* phosphorus substituting for silicon with added hydrogen close to the interface between Si4O5N2 and Si(001), located in Si, interface 1 at a distance of 7.7 Å: HSE06 (remark: one site in one model; not checked against measurements) binding energy (positive if bound) relative to interstitial H 5.5 Å into the Si (Fermi level at mid-gap of Si) 0.20 eV, binding energy (positive if bound) relative to interstitial H 5.5 Å into the Si (Fermi level at the CBM of Si) 0.74 eV